{"compound": "clean tungsten (110) surface", "system": "reaction [C2H5O]* + Hf(MeCp)2Me(OMe) → Me* + [C2H5O]Hf(MeCp)2(OMe) (Hf(MeCp)2Me(OMe) = methoxo(methyl)bis(methylcyclopentadienyl)hafnium) at a full inhibitor layer of ethanol (bound by EtOH → C2H5O* + ½ H2; 6.7 per nm²), 1.48 nm² cell", "method": "r²SCAN+rVV10", "remark": "an inhibitor lifts off the surface, over an unknown barrier; includes a rearrangement of the surface", "TS bond length of the reacting Hf–O pair [angstrom]": 1.98, "TS bond length of the reacting Hf–C pair [angstrom]": 2.94, "TS bond length of the reacting C–W pair [angstrom]": 3.61}